First-principles data

| crystal | space group | theory | result |
|---|---|---|---|
| LaBiAl2O6 | R3 | HSE06+BSE | n at 589 nm including e–h interaction 2.395 |
| sodium yttrium sulfide (NaYS<sub>2</sub>) | R3m, no. 160 | HSE06+BSE | binding energy of the first direct exciton 0.609 eV; lowest optically allowed excitonic transition energy 3.422 eV; n at 589 nm including e–h interaction 2.525 |
| calcium copper zinc oxide (Ca<sub>2</sub>CuZnO<sub>4</sub>) | P4/mmm, no. 123 | hybrid DFT (HSE06) | volume 14.9 Å³/atom |
| RbKAgNbO<sub>4</sub> | I-4, no. 82 | MACE-MPA-0 (machine-learned potential) | bulk elastic modulus 37 GPa |